{"formula": "NbPd3Au5", "sg": "Imm2", "xc": "PET-OMAD-S (machine-learned potential)", "transverse sound velocity vt of the polycrystalline aggregate [km s⁻¹]": 1.697, "θD from elastic constants [K]": 226.0}
{"formula": "Al4Co2Rh(11-20) surface", "sg": "#166", "case": "10.2 Å film", "xc": "HSE12", "theoretical band gap Eg [eV]": 0.00}
{"formula": "NiCo(0001) surface", "sg": "#166", "case": "8.0 Å film", "xc": "r2SCAN+rVV10", "remark": "doubtful: it includes the strain energy of another functional's geometry", "E_surf [J m⁻²]": 2.41}
{"formula": "YbHg", "sg": "Pm-3m", "xc": "HISS", "remark": "doubtful", "density of states within about 0.2 eV of the Fermi energy [states/eV per atom]": 0.441, "average band velocity magnitude at EF [10⁵ m/s]": 9.067}
{"formula": "CoSi4", "sg": "#152", "case": "Ir_Co center, 1 in 6", "xc": "r2SCAN+rVV10", "substitution energy [eV]": -0.73}
{"formula": "MgCaSi2P4(100) surface", "sg": "#82", "case": "15.8 Å film", "xc": "r²SCAN", "remark": "doubtful: it includes the strain energy of another functional's geometry", "E_surf [J m⁻²]": 0.88}
{"formula": "Al3N2As", "sg": "P63mc", "case": "Zn substituting for Al (next to 4 N), 1 in 24", "xc": "vdW-DF3-opt2", "density of states within about 0.4 eV of the Fermi energy [states/eV per atom]": 0.090}
{"formula": "PtSe(101) surface", "sg": "#84", "case": "9.6 Å film", "xc": "sX-LDA", "theoretical band gap Eg [eV]": 0.82}